Pt2Y2La [P4/mbm]
functional: DFT (r2SCAN)
remark: elastically unstable
elastic stiffness C11: 90.5 GPa
elastic stiffness C12: 101 GPa
elastic stiffness C13: 67.4 GPa
elastic stiffness C33: 101 GPa
elastic stiffness C44: 24.7 GPa
elastic stiffness C66: 19.2 GPa

SnTiGeO6 [P-31c]
functional: DFT (r2SCAN)
elastic stiffness C11: 400 GPa
elastic stiffness C12: 164 GPa
elastic stiffness C13: 151 GPa
elastic stiffness C33: 306 GPa
elastic stiffness C44: 126 GPa
elastic stiffness C15: 10.4 GPa

ZnRhSc [Cmcm]
functional: DFT (r2SCAN)
elastic stiffness C11: 207 GPa
elastic stiffness C12: 102 GPa
elastic stiffness C13: 115 GPa
elastic stiffness C22: 169 GPa
elastic stiffness C23: 87.7 GPa
elastic stiffness C33: 166 GPa

ordered Ba0.25Sr0.75S [Cmmm]
functional: r2SCAN+rVV10
elastic stiffness C44: 24.3 GPa
elastic stiffness C55: 50.9 GPa
elastic stiffness C66: 24.6 GPa

ZrCs2O3 [Cmcm]
functional: DFT (r2SCAN)
elastic stiffness C44: 28.3 GPa
elastic stiffness C55: 9.0 GPa
elastic stiffness C66: 14.6 GPa

Pd9MnTi2 [P4/mmm]
functional: DFT (r2SCAN)
elastic stiffness C11: 239 GPa
elastic stiffness C12: 155 GPa
elastic stiffness C13: 151 GPa
elastic stiffness C33: 237 GPa
elastic stiffness C44: 105 GPa
elastic stiffness C66: 110 GPa

InCo2La8 [C2/m]
functional: DFT (r2SCAN)
elastic stiffness C44: 19.3 GPa
elastic stiffness C55: 8.0 GPa
elastic stiffness C66: 23.4 GPa
elastic stiffness C15: 4.7 GPa
elastic stiffness C25: -5.6 GPa
elastic stiffness C35: -2.9 GPa

ZnPd9Ti2 [P4/mmm]
functional: DFT (r2SCAN)
elastic stiffness C11: 238 GPa
elastic stiffness C12: 154 GPa
elastic stiffness C13: 159 GPa
elastic stiffness C33: 229 GPa
elastic stiffness C44: 102 GPa
elastic stiffness C66: 101 GPa

Bi2RhMg6 [P-62m]
functional: DFT (r2SCAN)
elastic stiffness C11: 69.2 GPa
elastic stiffness C12: 37.2 GPa
elastic stiffness C13: 40.7 GPa
elastic stiffness C33: 61.4 GPa
elastic stiffness C44: 13.6 GPa

SrAlSi5O2N7 [P1]
functional: DFT (r2SCAN)
elastic stiffness C44: 48.0 GPa
elastic stiffness C55: 84.5 GPa
elastic stiffness C66: 84.9 GPa
elastic stiffness C14: 39.7 GPa
elastic stiffness C15: -11.4 GPa
elastic stiffness C16: 6.0 GPa

FeCoGe2O6 [C2/c]
functional: r2SCAN+U
elastic stiffness C46: 13.5 GPa

K2Ru(NO)(NO2)2Cl3 [P21/m]
functional: DFT (r2SCAN)
elastic stiffness C11: 19.3 GPa
elastic stiffness C12: 15.6 GPa
elastic stiffness C13: 13.7 GPa
elastic stiffness C22: 31.8 GPa
elastic stiffness C23: 13.9 GPa
elastic stiffness C33: 21.3 GPa

MnGe2Se4 [R-3m]
functional: r2SCAN+rVV10
elastic stiffness C11: 110 GPa
elastic stiffness C12: 34.6 GPa
elastic stiffness C13: 18.2 GPa
elastic stiffness C33: 51.7 GPa
elastic stiffness C44: 12.1 GPa
elastic stiffness C14: 0.4 GPa

La2RuZn2 [C2/m]
functional: DFT (r2SCAN)
elastic stiffness C46: -9.9 GPa

Pd3Ba2 [Cmce]
functional: DFT (r2SCAN)
elastic stiffness C11: 91.5 GPa
elastic stiffness C12: 41.9 GPa
elastic stiffness C13: 45.5 GPa
elastic stiffness C22: 71.5 GPa
elastic stiffness C23: 49.5 GPa
elastic stiffness C33: 75.9 GPa

C10H12Br4N2Pb [C2/m]
functional: r2SCAN+rVV10
elastic stiffness C46: -3.9 GPa

CrSn(PO4)2 [P21/m]
functional: r2SCAN+U
elastic stiffness C11: 99.6 GPa
elastic stiffness C12: 12.6 GPa
elastic stiffness C13: 30.2 GPa
elastic stiffness C22: 121 GPa
elastic stiffness C23: -15.5 GPa
elastic stiffness C33: 111 GPa

CrNbSc2C3 [Cmcm]
functional: DFT (r2SCAN)
elastic stiffness C11: 433 GPa
elastic stiffness C12: 131 GPa
elastic stiffness C13: 85.1 GPa
elastic stiffness C22: 295 GPa
elastic stiffness C23: 72.0 GPa
elastic stiffness C33: 401 GPa

Mn3Rb2S4 [Ibam]
functional: r2SCAN+rVV10
elastic stiffness C11: 60.6 GPa
elastic stiffness C12: 22.7 GPa
elastic stiffness C13: 16.0 GPa
elastic stiffness C22: 59.5 GPa
elastic stiffness C23: 21.4 GPa
elastic stiffness C33: 52.6 GPa

Ir2Ba5 [C2/c]
functional: DFT (r2SCAN)
elastic stiffness C44: 12.1 GPa
elastic stiffness C55: 11.7 GPa
elastic stiffness C66: 3.8 GPa
elastic stiffness C15: -0.6 GPa
elastic stiffness C25: -4.5 GPa
elastic stiffness C35: -4.2 GPa

ScZrPd6 [P4/mmm]
functional: DFT (r2SCAN)
elastic stiffness C11: 255 GPa
elastic stiffness C12: 136 GPa
elastic stiffness C13: 131 GPa
elastic stiffness C33: 253 GPa
elastic stiffness C44: 99.5 GPa
elastic stiffness C66: 101 GPa

LaRh2Si2N [I4/mmm]
functional: DFT (r2SCAN)
elastic stiffness C11: 253 GPa
elastic stiffness C12: 142 GPa
elastic stiffness C13: 118 GPa
elastic stiffness C33: 346 GPa
elastic stiffness C44: 72.4 GPa
elastic stiffness C66: 115 GPa

Sc2SiS [R-3m]
functional: DFT (r2SCAN)
elastic stiffness C11: 130 GPa
elastic stiffness C12: 57.9 GPa
elastic stiffness C13: 59.8 GPa
elastic stiffness C33: 157 GPa
elastic stiffness C44: 73.9 GPa
elastic stiffness C14: 17.9 GPa

Al3Ru4Ti [I4/mmm]
functional: DFT (r2SCAN)
elastic stiffness C11: 387 GPa
elastic stiffness C12: 132 GPa
elastic stiffness C13: 150 GPa
elastic stiffness C33: 374 GPa
elastic stiffness C44: 115 GPa
elastic stiffness C66: 102 GPa

CaYMg6 [Amm2]
functional: DFT (r2SCAN)
elastic stiffness C11: 82.4 GPa
elastic stiffness C12: 20.1 GPa
elastic stiffness C13: 13.7 GPa
elastic stiffness C22: 42.4 GPa
elastic stiffness C23: 44.3 GPa
elastic stiffness C33: 52.5 GPa

Pd8SiSb2 [C2/m]
functional: DFT (r2SCAN)
elastic stiffness C46: -1.6 GPa

PtIr2CoLa6 [R3]
functional: DFT (r2SCAN)
elastic stiffness C15: -2.8 GPa

SnSc4SbTe2 [P2/m]
functional: r2SCAN+rVV10
elastic stiffness C44: 55.3 GPa
elastic stiffness C55: 55.1 GPa
elastic stiffness C66: 41.2 GPa
elastic stiffness C15: -18.1 GPa
elastic stiffness C25: 18.3 GPa
elastic stiffness C35: 0.0 GPa

AlFe6Ge [P4/mmm]
functional: DFT (r2SCAN)
elastic stiffness C11: 197 GPa
elastic stiffness C12: 143 GPa
elastic stiffness C13: 145 GPa
elastic stiffness C33: 205 GPa
elastic stiffness C44: 119 GPa
elastic stiffness C66: 120 GPa

Au2AgHf [Pmmn]
functional: DFT (r2SCAN)
elastic stiffness C11: 252 GPa
elastic stiffness C12: 114 GPa
elastic stiffness C13: 100 GPa
elastic stiffness C22: 187 GPa
elastic stiffness C23: 141 GPa
elastic stiffness C33: 255 GPa

Hf2FeRh [P4/mmm]
functional: DFT (r2SCAN)
elastic stiffness C11: 250 GPa
elastic stiffness C12: 144 GPa
elastic stiffness C13: 123 GPa
elastic stiffness C33: 268 GPa
elastic stiffness C44: 63.7 GPa
elastic stiffness C66: 64.4 GPa

Au2PdBa4 [C2/m]
functional: DFT (r2SCAN)
elastic stiffness C44: 11.1 GPa
elastic stiffness C55: 10.1 GPa
elastic stiffness C66: 6.3 GPa
elastic stiffness C15: -2.1 GPa
elastic stiffness C25: 2.2 GPa
elastic stiffness C35: 2.3 GPa